Relaxed structures from a DFT study of these cases:
- an O vacancy with added N near the interface of Si4O5N2 on Si(001)
- an O vacancy near the interface of Si4O5N2 on Si(001)

They can include metastable forms and reference structures, such as a clean host or a free molecule. Learned potentials proposed many of the starting structures, and made any amorphous part.

A periodic cell (H6N23O53Si154, charge +1), relaxed in r2SCAN:
236
Lattice="11.5491 0 0 0 11.5491 0 -0.5436 -0.5228 28.8671" pbc="T T T"
O 10.913 7.298 0.168
O 3.308 11.33 0.343
O 0.396 11.351 0.315
Si 10.299 11.424 0.492
Si 2.199 3.558 0.64
Si 9.297 3.852 0.57
O 5.154 6.025 0.599
Si 4.954 11.259 0.62
Si 4.58 7.538 0.652
Si 5.201 3.285 0.815
Si 9.466 7.449 0.997
Si 2.277 7.588 1.008
Si 1.847 11.353 1.124
Si 9.558 1.794 1.815
O 5.555 8.074 1.846
Si 5.473 5.234 2.039
Si 1.792 5.526 2.023
Si 9.547 9.581 1.96
Si 5.491 1.463 2.138
Si 1.834 1.834 2.237
Si 9.374 5.522 2.234
Si 5.534 9.664 2.293
Si 1.817 9.416 2.383
Si 7.585 1.72 3.266
Si 11.351 1.86 3.41
Si 7.389 5.603 3.421
Si 11.402 5.557 3.424
Si 7.617 9.654 3.393
Si 3.646 5.553 3.503
Si 11.334 9.458 3.509
Si 3.698 1.723 3.626
Si 3.685 9.562 3.742
Si 7.496 3.649 4.738
Si 7.497 7.61 4.707
Si 7.583 -0.067 4.823
Si 11.357 7.498 4.81
Si 11.362 11.446 4.787
Si 3.695 3.683 4.919
Si 11.376 3.705 4.862
Si 3.698 7.505 4.876
Si 3.642 11.444 5.056
Si 9.406 7.531 6.132
Si 9.475 -0.108 6.194
Si 1.743 3.679 6.237
Si 5.642 3.668 6.215
Si 9.413 3.698 6.163
Si 1.734 7.532 6.185
Si 5.64 7.553 6.183
Si 5.659 11.424 6.224
Si 1.665 11.434 6.255
Si 9.421 5.628 7.536
Si 1.712 9.471 7.536
Si 9.447 9.474 7.507
Si 1.723 1.779 7.615
Si 5.623 1.766 7.598
Si 9.456 1.792 7.57
Si 1.743 5.625 7.576
Si 5.643 5.622 7.55
Si 5.615 9.477 7.55
Si 3.677 1.748 8.921
Si 7.539 1.754 8.94
Si 3.696 5.629 8.913
Si 7.535 5.626 8.941
Si 11.352 5.629 8.923
Si 3.651 9.493 8.871
Si 7.538 9.486 8.903
Si 11.356 9.484 8.9
Si 11.36 1.775 8.957
Si 3.659 7.59 10.248
Si -0.174 -0.164 10.308
Si 3.659 -0.173 10.284
Si 7.523 -0.166 10.311
Si -0.172 3.695 10.29
Si 3.682 3.673 10.256
Si 7.525 3.68 10.268
Si -0.17 7.583 10.265
Si 7.531 7.577 10.268
Si 1.77 3.647 11.633
Si 9.44 3.634 11.616
Si 5.601 3.672 11.619
Si 9.463 7.607 11.622
Si 5.585 7.655 11.604
Si 1.76 -0.172 11.685
Si 5.568 -0.164 11.659
Si 9.452 -0.157 11.674
Si 1.748 7.557 11.653
Si 9.484 5.615 12.829
Si 5.546 5.682 12.823
Si 1.763 5.579 12.948
Si 5.564 1.752 13.017
Si 1.748 1.748 13.062
Si 9.442 1.75 13.055
Si 1.802 9.46 13.072
Si 5.615 9.518 13.101
Si 9.443 9.495 13.062
Si 7.516 5.769 14.041
Si -0.207 5.416 14.245
Si 3.707 5.653 14.297
Si -0.185 1.69 14.444
Si 7.48 1.72 14.387
Si 3.676 1.795 14.443
Si -0.159 9.418 14.4
Si 3.709 9.464 14.526
Si 7.555 9.629 14.519
Si 7.325 3.857 15.29
Si -0.14 7.353 15.488
Si 7.519 7.549 15.575
Si 3.606 3.792 15.746
Si -0.175 -0.248 15.82
Si 3.73 -0.11 15.836
Si -0.26 3.593 15.837
Si 3.737 7.464 15.815
Si 7.619 -0.014 16.07
Si 9.07 3.854 16.753
Si 5.615 4.437 16.804
Si 9.487 7.078 16.79
H 1.725 1.654 17.025
Si 5.767 6.792 16.957
Si 1.655 6.875 16.963
Si 1.745 0.154 17.06
Si 1.703 4.359 17.07
Si 5.574 -0.051 17.341
N 9.29 5.424 17.411
Si 9.693 -0.035 17.491
O 8.302 2.753 17.772
N 1.389 7.993 18.125
O 5.353 10.106 18.235
O 6.048 3.954 18.345
N 5.654 1.346 18.437
N 9.759 7.634 18.414
O 10.25 1.125 18.537
O 1.993 3.693 18.547
O 6.303 6.976 18.494
O 9.471 10.234 18.458
Si 6.905 2.597 18.615
Si 9.698 6.002 18.957
Si 1.843 -0.047 19.406
Si 9.392 8.943 19.432
O 11.124 5.435 19.463
N 3.565 -0.088 19.625
Si 4.422 9.944 19.596
Si 1.79 8.398 19.671
O 3.422 8.678 19.67
Si 4.542 1.33 19.808
Si 7.137 7.071 19.892
N 1.044 1.502 19.969
Si 1.925 3.049 20.042
N 7.801 8.672 20.019
Si 10.868 1.336 20.051
O 7.413 2.325 20.115
N 8.478 5.926 20.128
N 1.194 10.032 20.116
N 3.489 2.537 20.583
O 1.335 7.119 20.691
O 7.578 -0.289 20.812
Si 0.448 5.722 20.815
O 10.37 9.043 20.768
O 5.43 9.738 20.843
O 10.586 0.014 20.926
O 10.142 2.524 20.891
H 6.129 6.846 20.927
O 1.328 4.311 20.97
Si 7.032 9.759 21.083
Si 7.058 1.192 21.247
Si -0.111 10.218 21.205
N 5.377 1.173 21.356
Si 9.013 5.65 21.737
N 10.745 5.875 22.032
H 2.909 0.534 22.101
Si 3.888 1.625 22.086
O 8.621 4.164 22.238
Si 9.259 2.684 22.267
O 8.005 1.662 22.468
O 8.095 6.699 22.564
O 7.344 9.283 22.615
O 0.491 10.398 22.712
Si 7.237 7.829 23.323
O 5.646 7.451 23.371
O 10.194 2.452 23.557
O 3.956 2.059 23.66
H 1.291 4.773 23.725
Si 10.963 6.172 23.717
O 10.8 7.756 24.077
Si 1 10.908 24.186
H 7.077 4.39 24.334
N 0.862 5.473 24.315
O 3.227 8.107 24.347
O 2.516 -0.06 24.377
O 9.654 5.543 24.468
O 0.068 0.579 24.682
Si 4.708 7.527 24.686
Si 3.582 1.046 24.918
Si 10.484 1.687 24.946
N 7.839 7.755 24.93
N 0.879 9.498 25.147
N 7.113 4.957 25.17
Si 8.388 6.092 25.318
Si 10.906 8.766 25.346
O 4.914 0.277 25.43
O 4.602 6.039 25.37
O 9.789 9.928 25.432
O 9.197 0.939 25.594
Si 2.197 8.515 25.553
N 5.381 8.628 25.829
O 10.968 2.814 25.988
Si 1.352 5.563 25.966
Si 7.063 8.839 26.04
N 7.274 10.561 26.03
O 3.031 1.956 26.142
Si 5.734 5.156 26.16
O 1.814 7.089 26.231
Si 8.901 11.032 26.233
O 2.479 4.483 26.403
Si 5.936 -0.072 26.654
O 10.874 7.93 26.729
O 2.96 9.389 26.672
N 5.099 3.683 26.793
N 8.869 6.158 26.949
Si 3.405 3.296 27.006
N 0.01 5.272 27.017
Si 4.457 9.11 27.174
O 6.496 1.305 27.307
Si -0.398 3.636 27.352
O 6.288 6.039 27.42
Si 10.457 6.523 27.425
O 7.454 8.389 27.562
O 9.232 11.033 27.832
Si 6.085 2.763 27.916
Si 7.622 6.801 27.943
N 5.104 10.548 27.889
O 0.724 2.837 28.193
O 4.385 7.902 28.233
O 9.908 3.622 28.358
O 7.438 3.455 28.475
H 1.207 7.318 28.525
N 3.194 2.99 28.731

A periodic cell (H6N23O53Si154, charge +1), relaxed in r2SCAN:
236
Lattice="11.5491 0 0 0 11.5491 0 -0.5436 -0.5228 28.8671" pbc="T T T"
O 10.908 7.299 0.136
O 3.307 11.323 0.324
O 0.396 11.352 0.306
Si 10.3 11.422 0.492
Si 9.303 3.851 0.569
O 5.175 6.024 0.6
Si 4.59 7.533 0.644
Si 4.951 11.251 0.618
Si 2.201 3.568 0.658
Si 5.201 3.291 0.826
Si 9.466 7.446 0.979
Si 2.286 7.579 1.006
Si 1.849 11.349 1.119
Si 9.557 1.79 1.815
O 5.563 8.075 1.836
Si 5.48 5.235 2.048
Si 1.797 5.525 2.034
Si 9.543 9.574 1.954
Si 5.482 1.458 2.135
Si 1.84 1.827 2.235
Si 9.376 5.522 2.231
Si 5.533 9.663 2.289
Si 1.817 9.412 2.369
Si 7.576 1.714 3.277
Si 11.351 1.85 3.414
Si 7.392 5.596 3.438
Si 11.401 5.552 3.433
Si 7.611 9.648 3.401
Si 3.652 5.548 3.517
Si 11.334 9.442 3.504
Si 3.696 1.714 3.638
Si 3.682 9.552 3.736
Si 7.488 7.605 4.723
Si 7.566 -0.074 4.84
Si 7.484 3.638 4.764
Si 11.348 7.49 4.816
Si 11.354 11.431 4.78
Si 3.694 3.673 4.935
Si 11.371 3.691 4.869
Si 3.691 7.502 4.882
Si 3.63 11.428 5.054
Si 9.403 7.522 6.146
Si 9.41 3.683 6.183
Si 1.726 7.519 6.194
Si 5.624 7.545 6.205
Si 5.631 11.406 6.249
Si 9.472 11.424 6.199
Si 1.737 3.665 6.254
Si 5.627 3.652 6.261
Si 1.655 11.409 6.254
Si 1.695 9.454 7.55
Si 9.439 9.462 7.523
Si 1.708 1.747 7.619
Si 5.584 1.733 7.645
Si 9.449 1.766 7.587
Si 1.728 5.617 7.593
Si 5.623 5.624 7.587
Si 9.409 5.619 7.552
Si 5.597 9.461 7.588
Si 11.34 5.624 8.945
Si 3.618 9.475 8.909
Si 7.536 9.461 8.927
Si 11.348 9.463 8.926
Si 3.619 1.723 8.988
Si 7.528 1.699 8.954
Si 11.364 1.743 8.976
Si 3.663 5.631 8.956
Si 7.525 5.621 8.964
Si 7.482 3.643 10.24
Si -0.188 3.672 10.287
Si 3.608 3.68 10.304
Si -0.194 7.575 10.31
Si 3.61 7.592 10.318
Si 7.536 7.568 10.316
Si -0.171 11.353 10.347
Si 3.619 11.33 10.359
Si 7.546 11.335 10.363
Si 9.403 3.557 11.549
Si 5.566 3.631 11.598
Si 5.57 7.645 11.619
Si 5.572 -0.203 11.679
Si 1.692 3.71 11.718
Si 9.464 7.579 11.695
Si 9.492 11.311 11.746
Si 1.684 7.586 11.754
Si 1.713 11.319 11.797
Si 9.427 5.502 12.76
Si 5.474 5.642 12.783
Si 5.575 1.727 13.012
Si 9.431 1.722 13.04
Si 1.738 1.764 13.066
Si 1.634 5.655 13.108
Si 5.628 9.491 13.137
Si 9.521 9.433 13.226
Si 1.701 9.41 13.297
Si 7.458 5.678 13.944
Si 3.679 5.658 14.288
Si -0.193 1.73 14.406
Si 7.49 1.671 14.386
Si 3.683 1.803 14.41
Si 11.126 5.374 14.357
Si 3.729 9.483 14.553
Si 7.576 9.585 14.551
Si -0.223 9.395 14.837
Si 7.37 3.806 15.279
Si 7.771 7.439 15.451
Si 3.674 3.795 15.719
Si 3.737 -0.071 15.824
Si 3.97 7.475 15.805
Si -0.215 -0.087 15.855
Si -0.277 3.533 15.859
Si 9.918 6.502 16.019
Si 7.629 -0.036 16.093
Si 9.079 3.798 16.795
Si 5.679 4.428 16.785
Si 6.025 6.751 16.864
Si 1.753 0.262 17.014
H 1.795 1.762 17.015
Si 1.744 4.265 17.015
Si 2.095 6.736 16.984
Si 11.147 8.058 17.12
Si 5.575 -0.006 17.31
N 9.355 5.426 17.328
Si 9.684 0.066 17.547
O 8.272 2.742 17.809
N 1.213 7.961 17.836
O 5.329 10.131 18.164
O 6.035 3.971 18.354
O 6.367 7.034 18.431
N 5.635 1.354 18.456
O 2.051 3.722 18.528
N 10.073 7.846 18.513
O 10.234 1.231 18.59
Si 6.871 2.607 18.641
O 9.543 10.35 18.559
Si 9.776 6.154 18.803
Si 1.823 0.02 19.333
O 11.147 5.453 19.346
O 3.306 8.715 19.357
Si 1.684 8.469 19.469
Si 9.433 9.056 19.535
Si 4.372 9.947 19.484
N 3.533 -0.085 19.621
Si 4.53 1.324 19.827
Si 7.184 7.119 19.83
N 1.057 1.557 19.948
Si 1.956 3.087 20.027
N 8.569 6.046 20.001
N 7.816 8.727 19.98
N 1.091 10.06 19.955
Si 10.883 1.418 20.082
O 7.37 2.357 20.144
O 1.302 7.173 20.445
N 3.501 2.559 20.589
Si 0.439 5.753 20.709
O 5.366 9.659 20.729
O 7.516 -0.272 20.809
H 6.172 6.843 20.848
O 10.167 2.604 20.917
O 1.35 4.374 20.911
O 10.323 9.164 20.928
O 10.638 0.109 20.987
Si 6.966 9.769 21.037
Si -0.083 10.291 21.219
Si 7.032 1.215 21.27
N 5.35 1.154 21.381
Si 9.045 5.724 21.635
N 10.777 5.933 21.953
H 2.864 0.59 22.111
Si 3.873 1.652 22.107
O 8.614 4.245 22.14
Si 9.241 2.76 22.266
O 8.001 1.713 22.462
O 8.112 6.771 22.452
O 7.248 9.297 22.569
O 0.662 10.432 22.648
O 5.642 7.414 23.342
Si 7.221 7.835 23.276
O 10.146 2.54 23.579
O 3.962 2.092 23.672
H 1.23 4.715 23.715
Si 10.975 6.197 23.665
O 10.834 7.778 24.04
Si 1.038 10.94 24.171
H 7.055 4.422 24.287
N 0.858 5.472 24.273
O 3.236 8.11 24.317
O 2.538 -0.026 24.398
O 9.641 5.577 24.378
O 0.051 0.603 24.569
Si 4.712 7.518 24.668
Si 3.603 1.078 24.941
Si 10.482 1.71 24.926
N 7.844 7.77 24.872
N 7.113 4.97 25.134
N 0.89 9.524 25.117
Si 8.392 6.105 25.273
Si 10.919 8.782 25.322
O 4.937 0.304 25.429
O 4.602 6.035 25.356
O 9.798 9.939 25.409
Si 2.204 8.523 25.523
O 9.213 0.943 25.581
N 5.389 8.625 25.802
Si 1.347 5.563 25.934
O 11.008 2.797 25.985
Si 7.071 8.845 26.004
N 7.282 10.569 26.012
Si 5.74 5.155 26.145
O 3.037 1.973 26.159
O 1.8 7.095 26.177
Si 8.91 11.036 26.227
O 2.481 4.492 26.381
O 2.971 9.38 26.648
Si 5.947 -0.068 26.66
O 10.884 7.934 26.695
N 5.106 3.688 26.79
N 8.879 6.166 26.899
Si 3.408 3.319 27.02
N 0.008 5.271 26.985
Si 4.468 9.101 27.161
O 6.504 1.307 27.319
Si -0.389 3.636 27.35
O 6.301 6.043 27.394
Si 10.462 6.528 27.396
O 7.475 8.387 27.517
O 9.239 11.03 27.822
Si 6.086 2.767 27.927
Si 7.638 6.801 27.912
N 5.109 10.54 27.878
O 0.731 2.854 28.202
O 4.391 7.888 28.212
O 9.9 3.621 28.333
O 7.439 3.464 28.476
H 1.219 7.284 28.517
N 3.196 3.015 28.737

A periodic cell (H6N23O53Si154, net moment 1 μB), relaxed in r2SCAN:
236
Lattice="11.5491 0 0 0 11.5491 0 -0.5436 -0.5228 28.8671" pbc="T T T"
O 10.919 7.282 0.135
O 3.309 11.328 0.328
O 0.404 11.356 0.308
Si 10.309 11.412 0.503
Si 9.307 3.835 0.551
O 5.155 6.028 0.598
Si 4.951 11.249 0.626
Si 2.201 3.568 0.668
Si 4.577 7.539 0.658
Si 5.195 3.287 0.827
Si 9.481 7.443 0.984
Si 2.277 7.6 1.016
Si 1.853 11.36 1.127
Si 9.567 1.789 1.81
O 5.551 8.075 1.851
Si 5.478 5.239 2.041
Si 1.8 5.539 2.029
Si 9.561 9.574 1.959
Si 5.488 1.46 2.137
Si 1.845 1.835 2.244
Si 9.393 5.515 2.213
Si 5.537 9.668 2.294
Si 1.825 9.433 2.388
Si 7.587 1.73 3.264
Si 11.356 1.868 3.416
Si 7.404 5.611 3.409
Si 11.408 5.57 3.429
Si 7.623 9.66 3.393
Si 3.656 5.572 3.511
Si 11.343 9.466 3.52
Si 3.704 1.732 3.64
Si 3.694 9.58 3.752
Si 7.5 3.663 4.736
Si 7.503 7.617 4.704
Si 7.586 -0.054 4.824
Si 11.363 -0.088 4.795
Si 11.357 7.509 4.817
Si 3.701 3.699 4.921
Si 11.38 3.716 4.862
Si 3.702 7.524 4.882
Si 3.646 -0.087 5.069
Si 9.408 7.548 6.14
Si 5.665 -0.1 6.24
Si 9.475 -0.084 6.207
Si 1.746 3.701 6.242
Si 5.646 3.694 6.219
Si 9.416 3.721 6.167
Si 1.736 7.549 6.193
Si 5.645 7.57 6.189
Si 1.668 -0.094 6.268
Si 9.419 5.649 7.548
Si 1.708 9.49 7.544
Si 9.444 9.494 7.516
Si 1.721 1.807 7.626
Si 5.628 1.8 7.61
Si 9.453 1.823 7.583
Si 1.743 5.647 7.587
Si 5.647 5.644 7.562
Si 5.62 9.496 7.561
Si 3.677 1.789 8.937
Si 3.695 5.657 8.926
Si 11.352 5.658 8.936
Si 3.649 9.515 8.879
Si 7.54 9.507 8.92
Si 11.354 9.507 8.912
Si 7.538 1.811 8.966
Si 11.361 1.814 8.974
Si 7.533 5.655 8.958
Si -0.181 -0.133 10.313
Si 3.654 -0.141 10.283
Si 7.522 -0.127 10.307
Si -0.178 3.733 10.317
Si 3.678 3.714 10.287
Si 7.527 3.735 10.32
Si -0.177 7.612 10.286
Si 3.656 7.617 10.268
Si 7.53 7.598 10.297
Si 5.568 -0.129 11.646
Si 9.461 7.627 11.649
Si 5.579 7.681 11.627
Si 1.756 -0.137 11.685
Si 9.442 -0.118 11.674
Si 1.761 3.705 11.669
Si 5.589 3.737 11.664
Si 9.451 3.708 11.671
Si 1.742 7.593 11.672
Si 5.511 5.742 12.912
Si 9.521 5.674 12.932
Si 5.566 1.781 13.005
Si 1.747 5.637 13.005
Si 1.734 1.784 13.065
Si 9.433 1.79 13.057
Si 1.793 9.504 13.083
Si 9.417 9.533 13.059
Si 5.618 9.561 13.096
Si 7.516 5.814 14.083
Si -0.203 1.733 14.444
Si 7.473 1.738 14.387
Si 3.679 1.838 14.417
Si -0.161 5.53 14.391
Si 3.647 5.748 14.396
Si -0.192 9.476 14.369
Si 3.722 9.52 14.506
Si 7.539 9.651 14.522
Si 7.308 3.872 15.285
Si -0.135 7.523 15.626
Si 7.486 7.589 15.627
Si 3.635 3.807 15.735
Si -0.216 -0.219 15.802
Si 3.733 -0.061 15.806
Si -0.263 3.608 15.865
Si 3.687 7.603 15.924
Si 7.61 0.001 16.072
Si 9.047 3.854 16.75
Si 5.615 4.464 16.816
Si 9.454 7.118 16.8
Si 1.73 0.149 16.999
H 1.65 1.634 16.955
Si 5.721 6.833 16.974
Si 1.752 4.166 17.156
Si 1.632 7.372 17.214
Si 5.564 -0.025 17.316
N 9.216 5.445 17.373
Si 9.668 -0.07 17.5
N 1.695 5.754 17.547
O 8.286 2.767 17.793
O 5.348 10.109 18.183
O 6.031 3.958 18.357
N 5.633 1.34 18.456
O 2.097 3.301 18.502
O 6.226 6.979 18.531
N 9.798 7.587 18.458
O 9.476 10.175 18.453
O 10.215 1.072 18.574
Si 6.883 2.598 18.627
Si 9.625 5.947 18.935
Si 1.822 -0.089 19.341
O 10.982 5.246 19.449
Si 1.739 8.344 19.432
Si 9.383 8.896 19.448
O 3.372 8.65 19.473
Si 4.4 9.907 19.516
N 3.539 -0.135 19.609
Si 4.526 1.279 19.827
Si 7.089 7.045 19.904
N 1.02 1.387 20.018
N 7.786 8.634 20.014
N 1.128 9.95 19.953
Si 10.845 1.252 20.082
O 7.391 2.308 20.128
Si 1.924 2.919 20.056
N 8.411 5.884 20.113
O 1.241 7.054 20.412
N 3.471 2.451 20.651
Si 0.398 5.635 20.696
O 7.551 -0.33 20.786
O 10.36 8.973 20.788
O 5.389 9.66 20.774
O 10.564 -0.077 20.95
O 10.14 2.448 20.924
O 1.316 4.253 20.866
H 6.1 6.839 20.961
Si 6.992 9.722 21.052
Si 7.049 1.153 21.241
Si -0.094 10.138 21.161
N 5.374 1.098 21.368
Si 8.999 5.621 21.709
N 10.748 5.846 21.979
H 2.955 0.41 22.14
Si 3.891 1.535 22.118
O 8.613 4.135 22.218
Si 9.241 2.651 22.278
O 7.994 1.617 22.468
O 8.1 6.684 22.546
O 7.288 9.258 22.591
O 0.614 10.32 22.625
Si 7.224 7.803 23.306
O 5.639 7.406 23.368
O 10.155 2.459 23.586
O 3.946 2.013 23.676
H 1.313 4.785 23.683
Si 10.961 6.155 23.67
O 10.791 7.743 24.021
Si 1.021 10.856 24.131
H 7.06 4.38 24.316
N 0.857 5.459 24.284
O 3.228 8.078 24.336
O 2.515 -0.094 24.402
O 9.653 5.534 24.435
O 0.039 0.517 24.549
Si 4.708 7.501 24.688
Si 3.58 1.012 24.945
Si 10.504 1.644 24.931
N 7.835 7.741 24.908
N 0.877 9.46 25.109
N 7.108 4.942 25.154
Si 8.387 6.075 25.297
Si 10.901 8.734 25.309
O 4.921 0.25 25.437
O 4.598 6.016 25.375
O 9.789 9.898 25.423
Si 2.195 8.484 25.542
O 9.231 0.908 25.614
N 5.379 8.612 25.82
Si 1.346 5.532 25.941
O -0.482 2.731 25.976
Si 7.062 8.822 26.027
N 7.28 10.545 26.027
O 3.034 1.924 26.165
Si 5.735 5.133 26.16
O 1.817 7.055 26.215
Si 8.911 11 26.243
O 2.472 4.447 26.37
Si 5.943 -0.09 26.665
O 10.882 7.881 26.678
O 2.955 9.362 26.658
N 5.097 3.663 26.79
N 8.867 6.136 26.926
Si 3.401 3.28 27.014
N 0.001 5.231 26.984
Si 4.454 9.095 27.172
O 6.498 1.291 27.313
Si -0.386 3.59 27.334
O 6.294 6.021 27.412
Si 10.458 6.488 27.398
O 7.462 8.368 27.542
O 9.236 10.991 27.837
Si 6.077 2.748 27.929
Si 7.63 6.781 27.934
N 5.103 10.53 27.887
O 0.715 2.831 28.229
O 4.386 7.886 28.226
O 9.87 3.563 28.271
O 7.421 3.45 28.492
H 1.207 7.323 28.531
N 3.189 3.001 28.735

A periodic cell (H6N23O53Si154, charge +1), relaxed in HSE06:
236
Lattice="11.5491 0 0 0 11.5491 0 -0.5436 -0.5228 28.8671" pbc="T T T"
O 10.92 7.277 0.113
O 0.41 11.365 0.338
O 3.311 11.329 0.351
Si 9.309 3.824 0.544
Si 10.317 11.414 0.527
O 5.162 6.047 0.622
Si 4.952 11.258 0.631
Si 2.197 3.586 0.68
Si 4.588 7.557 0.684
Si 5.17 3.303 0.83
Si 9.493 7.449 0.972
Si 2.293 7.607 1.057
Si 1.86 11.369 1.15
Si 9.587 1.795 1.828
O 5.572 8.094 1.866
Si 9.586 9.573 1.976
Si 5.495 1.475 2.139
Si 5.484 5.248 2.053
Si 1.826 5.545 2.064
Si 9.415 5.516 2.203
Si 1.868 1.848 2.26
Si 5.559 9.684 2.303
Si 1.849 9.447 2.418
Si 7.602 1.738 3.271
Si 11.379 1.878 3.428
Si 7.427 5.611 3.413
Si 11.424 5.575 3.438
Si 7.646 9.667 3.404
Si 3.683 5.584 3.54
Si 11.365 9.471 3.539
Si 3.729 1.744 3.659
Si 3.727 9.599 3.774
Si 7.53 3.667 4.748
Si 7.533 7.62 4.709
Si 11.396 -0.078 4.8
Si 7.616 -0.044 4.836
Si 11.388 7.512 4.826
Si 3.74 3.707 4.946
Si 11.409 3.724 4.874
Si 3.738 7.54 4.9
Si 3.687 -0.069 5.097
Si 9.442 7.554 6.144
Si 9.515 -0.077 6.209
Si 5.689 3.701 6.248
Si 9.449 3.726 6.178
Si 1.769 7.558 6.2
Si 5.686 7.582 6.206
Si 1.699 -0.083 6.279
Si 5.71 -0.081 6.273
Si 1.778 3.711 6.255
Si 1.747 9.499 7.548
Si 9.49 9.502 7.515
Si 1.759 1.816 7.639
Si 9.504 1.823 7.588
Si 1.783 5.658 7.596
Si 5.695 5.659 7.583
Si 9.462 5.659 7.552
Si 5.671 9.507 7.583
Si 5.689 1.817 7.66
Si -0.156 5.672 8.943
Si 3.735 5.67 8.934
Si -0.151 9.515 8.917
Si 3.686 9.525 8.883
Si 7.605 9.517 8.932
Si -0.147 1.822 8.992
Si 3.711 1.801 8.957
Si 7.628 1.814 9.007
Si 7.592 5.673 8.973
Si -0.136 -0.132 10.324
Si 3.691 -0.138 10.295
Si 7.598 -0.137 10.344
Si 3.719 3.733 10.3
Si -0.128 3.752 10.325
Si 7.638 3.76 10.34
Si -0.128 7.624 10.296
Si 3.7 7.631 10.273
Si 7.608 7.616 10.314
Si 5.616 -0.145 11.639
Si 5.673 3.701 11.612
Si 5.64 7.69 11.603
Si 1.791 -0.133 11.702
Si 9.523 -0.123 11.727
Si 1.792 3.731 11.687
Si 9.556 3.774 11.743
Si 1.786 7.606 11.682
Si 9.538 7.662 11.692
Si 5.665 5.707 12.802
Si 5.619 1.767 12.98
Si 1.827 5.67 13.042
Si 9.673 5.768 13.048
Si 1.763 1.802 13.06
Si 9.478 1.818 13.064
Si 1.828 9.502 13.105
Si 5.663 9.55 13.095
Si 9.512 9.528 13.153
Si 7.599 5.806 14.064
Si 3.837 5.649 14.248
Si 7.509 1.724 14.37
Si -0.172 1.798 14.441
Si 3.723 1.802 14.369
Si -0.079 9.516 14.508
Si 3.754 9.495 14.494
Si 7.573 9.668 14.527
Si 0.026 5.654 14.602
Si 7.351 3.856 15.252
Si 7.52 7.589 15.581
Si 3.69 3.77 15.673
Si 3.883 7.466 15.749
Si -0.22 -0.111 15.829
Si 3.733 -0.075 15.774
Si -0.255 3.647 15.905
Si 7.6 0.007 16.07
Si -0.038 7.792 16.141
Si 9.028 3.849 16.767
Si 5.65 4.424 16.776
Si 2.006 6.61 16.814
Si 9.389 7.104 16.847
Si 5.816 6.76 16.942
Si 1.749 0.265 16.957
H 1.795 1.764 16.951
Si 1.789 4.184 17.023
Si 5.533 -0.027 17.292
N 9.171 5.44 17.393
Si 9.622 -0.058 17.509
N 1.05 7.84 17.599
O 8.256 2.752 17.786
O 5.266 10.1 18.118
O 6.006 3.922 18.325
N 5.587 1.321 18.437
O 9.399 10.174 18.437
O 2.086 3.651 18.531
O 6.211 6.942 18.514
N 9.657 7.586 18.499
O 10.152 1.079 18.582
Si 6.849 2.566 18.614
Si 9.556 5.942 18.963
Si 1.521 8.391 19.236
O 3.159 8.677 19.159
Si 1.758 -0.031 19.265
O 10.956 5.272 19.407
Si 4.26 9.876 19.4
Si 9.278 8.921 19.468
N 3.463 -0.138 19.575
Si 4.47 1.265 19.803
N 0.997 9.992 19.812
N 0.979 1.492 19.905
Si 7.041 7.016 19.913
Si 1.895 3.018 20.018
N 7.691 8.623 20.028
Si 10.809 1.311 20.067
O 7.343 2.267 20.111
N 8.355 5.851 20.137
O 1.159 7.09 20.241
N 3.428 2.479 20.589
Si 0.337 5.681 20.676
O 5.226 9.56 20.666
O 7.399 -0.372 20.781
O 10.286 9.033 20.777
O 10.095 2.482 20.926
O 1.279 4.321 20.876
H 6.024 6.794 20.942
O 10.576 -0.01 20.955
Si 6.82 9.684 21.031
Si -0.134 10.171 21.122
Si 6.973 1.132 21.234
N 5.294 1.1 21.346
Si 8.948 5.623 21.737
N 10.705 5.888 21.958
H 2.836 0.487 22.093
Si 3.818 1.572 22.087
O 8.577 4.134 22.241
Si 9.188 2.642 22.287
O 7.942 1.6 22.437
O 8.036 6.705 22.523
O 7.102 9.24 22.571
O 0.637 10.316 22.556
Si 7.137 7.793 23.305
O 5.574 7.342 23.381
O 3.912 2.023 23.646
O 10.09 2.433 23.595
H 1.259 4.789 23.662
Si 10.928 6.18 23.662
O 10.759 7.762 24.013
Si 1.012 10.851 24.085
H 7.03 4.383 24.333
N 0.818 5.469 24.265
O 3.201 8.068 24.341
O 2.494 -0.078 24.366
O 9.602 5.562 24.389
O 0.005 0.496 24.482
Si 4.67 7.486 24.713
Si 3.563 1.022 24.924
Si 10.491 1.621 24.929
N 7.784 7.757 24.89
N 0.862 9.462 25.071
N 7.079 4.963 25.157
Si 8.352 6.099 25.282
Si 10.886 8.742 25.307
O 4.9 0.257 25.417
O 4.569 6.02 25.424
Si 2.167 8.477 25.539
O 9.765 9.887 25.451
O 9.237 0.891 25.643
N 5.345 8.619 25.822
Si 1.319 5.524 25.924
O -0.458 2.696 25.967
Si 7.027 8.834 26.025
N 7.259 10.554 26.038
O 3.031 1.935 26.145
Si 5.722 5.141 26.183
O 1.787 7.045 26.2
Si 8.894 10.991 26.275
O 2.444 4.438 26.35
Si 5.913 -0.082 26.657
O 10.894 7.875 26.663
O 2.92 9.347 26.662
N 5.084 3.67 26.801
N 8.857 6.165 26.9
Si 3.387 3.287 27.006
N -0.028 5.215 26.957
Si 4.423 9.102 27.178
O 6.459 1.298 27.308
Si -0.404 3.574 27.321
O 6.298 6.018 27.432
Si 10.451 6.487 27.379
O 7.439 8.374 27.532
Si 6.053 2.748 27.94
Si 7.631 6.796 27.926
N 5.072 10.541 27.878
O 9.226 10.976 27.866
O 9.822 3.534 28.214
O 4.372 7.91 28.249
O 0.678 2.859 28.268
O 7.393 3.425 28.536
H 1.217 7.309 28.57
N 3.171 3.014 28.727
